First-principles data

r2SCAN run on stannite-type CZGS, -1.5% biaxial strain parallel to (001) finished: energy relative to the unstrained cell = 2.716 meV/atom, mean in-plane stress, positive in tension = -1.595 GPa